the bimolecular oxidative-addition reaction between Ir(CH2CHCH2)(CO)3(g) and HCl(g) producing IrH(CH2CHCH2)Cl(CO)3(g) was studied in PW6B95-D3(BJ)//ωB97X-D3(BJ) (remark: the same calculation in ωB97M-V missed its lab check on transition metals' reaction enthalpies; the path may end in a higher isomer of the product), where its reaction enthalpy at 298 K equals -16.6 kJ/mol. Within PBEsol ΔSCF on r2SCAN+rVV10 geometries, an S atom (in SH; bonded to H, and to Hf of the surface; accepting an H bond from O) of reacted H2S (split into SH (on Hf) and H (on O)) on clean m-HfO2(001) (coverage 0.95 per nm²) (remark: its lab check passed, but had no case like this; the surface is metastable, as it has a lower form; other products may be lower) is found to have a core-level S 2p3/2 binding energy (from the vacuum level of the adsorbate-free surface, calibrated to one measured line) of 167.76 eV. A Ge atom (bonded to 2 Si at 2.38 Å and 2 Ge at 2.42 Å; 0.7 Å into the Ge from the interface) in a stack of pseudomorphic Ge on Si(001) was studied in PBEsol ΔSCF on HSE06 geometries (remark: atoms' shifts narrowly missed their lab check; one small model of the interface), where its core-level Ge 2p binding-energy shift (relative to the mean line inside the Ge) equals 0.00 eV, its initial-state part of the Ge 2p shift (relative to the mean line inside the Ge) equals -0.03 eV and its final-state (screening) part of the Ge 2p shift (relative to the mean line inside the Ge) equals 0.03 eV. Within PBE0-D3(BJ), gaseous AlH3(SMe2) is found to have a dipole moment of 4.70 D, a HOMO energy of -7.59 eV, a theoretical HOMO-LUMO gap of 7.17 eV, a zero-point energy of 255.9 kJ/mol, a standard entropy at 298 K of 358 J/(mol K) and a harmonic wavenumber of the strongest infrared band of 729 cm-1. SiH2CH3* → SiHCH3* + H* on the Sc/Si-terminated ScSi(010) surface (lattice constants c < a < b) was studied in rev-vdW-DF2 (remark: not checked against measurements; the program warned about an electronic state), where its reaction energy (each species adsorbed separately) equals -0.10 eV. B_i in magnesium aluminium oxide spinel (#227) was studied in DD-RSH-CAM, where its distance from the B atom to its nearest neighbour, O (charge +3) equals 1.35 Å, its distance from the B atom to its nearest neighbour, O (charge +1) equals 1.20 Å, its distance from the B atom to its nearest neighbour, O (charge 0) equals 1.29 Å, its distance from the B atom to its nearest neighbour, O (charge -1) equals 1.37 Å, its distance from the B atom to its nearest neighbour, O (charge -2) equals 1.46 Å and its distance from the B atom to its nearest neighbour, O (charge -3) equals 1.57 Å. Within transition-state theory on ωB97M-V//r2SCAN+rVV10, the reaction WCl5 → WCl4* + Cl* on amorphous Al2O3 with 7.2 OH per nm² (1.11 nm² cell, gas at 10 Pa) (remark: r2SCAN+rVV10 missed its lab check on sticking probabilities; a higher saddle may lie on the way; an unconfirmed saddle; includes a surface proton's move; one patch of a glass that a learned potential made; other bonds change too; the adsorbed molecule has a nearly broken bond; the slab has a lower form; with estimated vibrations) is found to have a log10 of the rate constant of the reaction from the adsorbed state in s⁻¹ (250 °C) of 9.0. the loss of one H atom from adsorbed NH3 to the Mo(110) surface, leaving NH2* and H*, at a chlorine precoverage of 5.3 atoms per nm² (1.12 nm² cell) was studied in RPBE//rev-vdW-DF2 (remark: the layer rearranges into a higher form than its reference, and a lower one may exist), where its activation barrier from the adsorbed reactant equals 1.09 eV, its reverse activation barrier from the separately adsorbed products equals 1.51 eV and its energy of the transition state less that on the clean surface, both relative to the gas equals 0.51 eV. Within LAK on r2SCAN geometries, a Ga atom (bonded to 4 O; 3.67 Å from the defect) at an O vacancy holding one H (charge -1; as H on metal; the missing O was bonded to 1 In, 1 Ga and 1 Zn; nearest metals In at 1.6 Å, Ga at 1.7 Å, Zn at 2.5 Å, Zn at 2.7 Å and Ga at 3.7 Å) in glassy InGaZnO4 (remark: such values missed their lab check; a learned potential made the glass; metals trap two of the electrons, and in HSE06 such forms are almost never as stable as charge +1) is found to have a quadrupole coupling C_Q of ⁷¹Ga of -13.2 MHz. the step in which adsorbed CHCCHC and adsorbed O react to give adsorbed CCHCC and adsorbed OH on Co(0001) was studied in r2SCAN+rVV10//rev-vdW-DF2 (remark: the same calculation in rev-vdW-DF2 missed its lab check; its magnetic state may differ from rev-vdW-DF2's), where its activation barrier from the separately adsorbed reactants equals 1.49 eV. Within CCSD(T)//ωB97X-D3(BJ), Cl-atom loss on electron ionization of gaseous AlCl2 (products: AlCl⁺ + Cl + 2 e⁻) (remark: not checked against measurements) is found to have a thermochemical threshold energy at 0 K of 12.20 eV. Within PBEsol + Boltzmann transport with a constant mean free path, La3Sn4 (#63) (r2SCAN structure, axes a < b < c) (remark: the same calculation in r2SCAN missed its lab check) is found to have an ordinary weak-field Hall coefficient at 295 K (negative if electron-like) (field along a) of 2.74 ×10⁻¹⁰ m³/C, an ordinary weak-field Hall coefficient at 295 K (negative if electron-like) (field along b) of 15.0 ×10⁻¹⁰ m³/C, an ordinary weak-field Hall coefficient at 295 K (negative if electron-like) (field along c) of 11.0 ×10⁻¹⁰ m³/C and an ordinary weak-field Hall coefficient at 295 K (negative if electron-like) (averaged over directions) of 9.58 ×10⁻¹⁰ m³/C. Within r2SCAN on r2SCAN+rVV10 geometries, an isolated slab with 5 metal-atom layers built from bulk antipolar Pbca Hf0.5Zr0.5O2 in the (211) orientation (indexed on a 10.0 × 5.2 × 5.1 Å cell, Hf and Zr in alternate planes, with 4 H2O taken up on each face per 90 Å² cell) (remark: the same calculation in r2SCAN+rVV10 missed its lab check) is found to have a surface energy (mean of both faces, relative to the crystal and free H2O at 0 K) of 0.3 J/m2 and an energy change from the bare film (per H2O taken up, negative if favorable) of -1.355 eV. Within r2SCAN+rVV10, one Cl2 molecule in amorphous Si4O5N2 (at one cell's bottleneck, in a ring of 8 Si, 2 N and 6 O atoms, centred 1.82 Å from the nearest atom of the undisturbed glass, closest contact Cl to O 2.64 Å) (remark: a learned potential made the glass; for the intact gas, which may also react with the glass) is found to have a length of the hop over the barrier of 4.3 Å, a largest net move of an atom of the glass in the hop over the barrier of 1.0 Å, a barrier of that single hop from its shallower side (at coarser settings) of 0.29 eV and a barrier of that single hop from its deeper side (at coarser settings) of 1.87 eV. Within HSE06-D3//r2SCAN+rVV10, 1,2,4-triazole adsorbed on bare α-MoO3(010) (coverage 0.77 per nm², intact) is found to have an adsorption energy (negative if bound) of -0.36 eV. AlH(N(CH3)2)2 adsorbed on Al-terminated γ-TiAl(110) was studied in rev-vdW-DF2, where its shortest bond from adsorbate Al to surface Al equals 2.58 Å, its shortest bond from adsorbate Al to surface Ti equals 2.70 Å, its shortest bond from adsorbate N to surface Al equals 2.08 Å, its shortest bond from adsorbate H to surface Al equals 1.77 Å, its longest Al-N bond length within the adsorbate equals 1.97 Å and its C-N bond length within the adsorbate equals 1.48 Å.